LAK on r2SCAN geometries run on Ga-Zn-O in the amorphous phase (Ga:Zn at. ratio 5:1), Ga atom (bonded to 4 O at 1.80 to 1.88 Å), defect-free, melt-quenched sample 8 (remark: such values missed their lab check; a learned potential made the glass) finished: quadrupole coupling C_Q of ⁷¹Ga = 21.1 MHz